DFT results

Ag2AsSe3 (Imm2), (010) surface, 6.0 Å film / BLYP (remark: doubtful: it includes the strain energy of another functional's geometry) / surface energy: 0.15 J/m2
intermetallic PtPd14Cu (Amm2, #38) / r2SCAN / lattice constant a: 9.037 Å / lattice constant b: 5.518 Å / lattice constant c: 9.482 Å
B2 CoFe (Pm-3m), Bi substituting for Fe, 1 in 16 / r2SCAN / density of states within about 0.4 eV of the Fermi level: 0.448 states/eV per atom / spin polarisation near the Fermi level: -40.48 % / net spin moment of the cell: 74.31 μB / largest spin moment on one atom: 3.143 μB
intermetallic VW8Mo4 (R-3m, #166) / PET-OMAD-S (machine-learned potential) / volume: 15.4 Å³/atom
intermetallic LaPtAuGa2 (P4/nmm, #129), (110) slab, 8.7-Å-thick slab / WC / computed band gap: 0.00 eV
intermetallic Y6Ga2Al (P-62m, #189), (10-10) slab, 6.7-Å-thick slab / BEEF-vdW / density of states within about 0.2 eV of the Fermi level: 1.475 states/eV per atom
intermetallic ScRuGa3 (Pm-3m, #221), Cd dopant on a Ga site (CdGa) (14-fold site), on 1 of 18 sublattice sites / LDA (remark: doubtful: it includes the strain energy of another functional's geometry) / substitution energy: 0.23 eV
Zr3AlC2 MAX phase, Sb dopant on a Zr site (SbZr) (6-fold site), on 1 of 18 sublattice sites / HSE06 / substitution energy: 7.44 eV
intermetallic Ru2PtCuAl2 (Cmmm, #65) / HISS / density of states within about 0.4 eV of the Fermi level: 0.441 states/eV per atom
GaSnBi (I4mm), (110) surface, 12.2 Å film / r2SCAN+SOC / work function: 4.07 eV
double perovskite Ba2CdTeO6, (110) slab, 5.9-Å-thick slab / r2SCAN+D3(BJ)-ATM / ionization energy: 5.78 eV
In4Ga3As3Sb4 (P1, #1), Zn dopant on an In site (ZnIn) (site 1 of 4), on 1 of 8 sublattice sites / PBEsol / computed gap between filled and empty levels: 0.000 eV
YScIn2N4 (I4/mmm) / r2SCAN / computed widest gap near the Fermi level: 0.409 eV / computed gap between filled and empty levels: 0.409 eV
intermetallic Mg4Au2Sn (R-3m, #166) / MS-PBEl / energy of formation: -0.44 eV/atom
β-rubidium silanide, (001) slab, 13.2-Å-thick slab / r2SCAN+D3(BJ) / electron affinity: 2.06 eV
intermetallic MnCo2 (Cmcm, #63), (001) slab, 3.9-Å-thick slab / PBEsol / density of states within about 0.2 eV of the Fermi level: 1.421 states/eV per atom / spin polarisation near the Fermi level: 11.83 % / largest spin moment on one atom: 1.156 μB